First-principles data

Compound, Space group, Method, Remark, Static dielectric constant, measured
orthorhombic SrYAgSe₃, Cmcm, r2SCAN and r2SCAN+rVV10, -, 16, -
orthorhombic SnO, Pmn2₁, r2SCAN and r2SCAN+rVV10, -, 12, "SnO (tP4, P4/nmm): static permittivity = 9.72"
triclinic CuAlCOCl₄, P-1, r2SCAN and r2SCAN+rVV10, -, 4, -
tetragonal AgIn₅Te₈, P-42m, r2SCAN and r2SCAN+rVV10, -, 12, -
monoclinic ordered Hg₀.₅Zn₀.₅Te, Cm, r2SCAN and r2SCAN+rVV10, -, 16, -
SrLaCuTeS2, Cmcm, r2SCAN and r2SCAN+rVV10, -, 13, -
monoclinic LiSrCoF₆, P2₁/c, r2SCAN+U and HSE06, -, 7, -
Na4UO2(CO3)3, Cc, DFT (r2SCAN), -, 7, -
6R-PbI₂, -, r2SCAN and r2SCAN+rVV10, -, 16, PbI2 (P-3m1): static permittivity = 20.8 (at 0.5 to 1 MHz)
orthorhombic BiCrO₃, Pnma, r2SCAN+U and HSE06, -, 96, -
half-Heusler TaCoSn, -, DFT (r2SCAN), -, 30, -
K3NaSn3Se8, P4/nbm, r2SCAN and r2SCAN+rVV10, -, 9, -
triclinic PbBiO(PO₄), P-1, DFT (r2SCAN), -, 21, -
O3-NaScO₂, -, DFT (r2SCAN), -, 15, -
W2Se3S, P-6m2, r2SCAN and r2SCAN+rVV10, -, 12, -
orthorhombic In₂Mo₃O₁₂, Pbcn, DFT (r2SCAN), has imaginary modes, 6, -
ZnSc2VO6, P1, r2SCAN+U and HSE06, -, 22, -
Sr3CaGe2, Ibam, DFT (r2SCAN), -, 36, -
rhombohedral CsDyS₂, R-3m, r2SCAN and r2SCAN+rVV10, -, 12, -
triclinic Na₂Cu₅Si₄O₁₄, P-1, PBEsol+U, -, 6, -
monoclinic Ni(SCN)₂, C2/m, r2SCAN+rVV10 and HSE06, -, 5, -
tetragonal Cu₂InGaSe₄, I-4, DFT (r2SCAN), -, 13, -
Ga2S3, Imm2, DFT (r2SCAN), -, 9, "Ga2S3 (γ, F-43m): static permittivity = 7.5 (298 K, infrared reflectivity)"
CdRhF6, R-3, r2SCAN and HSE06, -, 6, -